Computed values

[r²SCAN ΔSCF on r²SCAN+rVV10 geometries] F-terminated amorphous HfO₂ (6.7 F nm⁻²), N atom (bonded to N and O) of intact adsorbed N2O, surface coverage 0.84 nm⁻² (remark: its lab check passed, but had no case like this; one small patch, and a learned potential made the glass; the surface is metastable, as it has a lower form; less sure, as electrons probably drifted into a level that the hole pulls down): core-level N 1s binding energy (from the vacuum level of the adsorbate-free surface, calibrated to one measured line) = 412.09 eV
[r²SCAN ΔSCF on r²SCAN+rVV10 geometries] β-Si₃N₄(0001) surface with 6.0 NH₂ and 6.0 NH groups per nm², surface N atom (bonded to H and Si, and to Si of the adsorbate; donating an H bond to N; level with the adsorbate-free surface's top heavy atom) beside the adsorbed product of the step N-H* + SiI4 → N-SiI3* + HI, surface coverage 0.67 nm⁻² (remark: its lab check passed, but had no case like this; the product may have lower forms): core-level N 1s binding energy (from the vacuum level of the adsorbate-free surface, calibrated to one measured line) = 401.63 eV, core-level N 1s binding-energy shift (relative to the substrate's own line) = 1.21 eV, initial-state part of the N 1s shift (relative to the substrate's own line) = 1.12 eV, final-state (screening) part of the N 1s shift (relative to the substrate's own line) = 0.09 eV
[HSE06 ΔSCF on r²SCAN+rVV10 geometries] α-cristobalite SiO₂(101) surface with 4.9 single silanol groups per nm², N atom (bonded to 2 C and Mg; accepting an H bond from O; one of 4 alike) of intact adsorbed bis(N,N'-diisopropylacetamidinato)magnesium, surface coverage 0.61 nm⁻² (remark: its lab check passed, but had no case like this; at best metastable, as a reacted form is lower): core-level N 1s binding energy (from the vacuum level of the adsorbate-free surface, calibrated to one measured line) = 403.09 eV